| crystal | method | remark | dTS(ad–Co), shortest, lowest-barrier hop [Å] | perpendicular height at the transition state for the most favourable hop, referenced to the clean surface's highest atom [Å] | Bader charge at the transition state of the lowest-barrier hop [e] | unsigned Hirshfeld spin moment of the adatom in the transition state for the easiest hop [Bohr magnetons] |
|---|---|---|---|---|---|---|
| single Ru adatom on the Co(0001) surface whose outermost layer is one-quarter Cr | RPBE | functionals disagree on its spin; the added element's arrangement is assumed | 2.32 | 1.64 | -0.24 | 1.75 |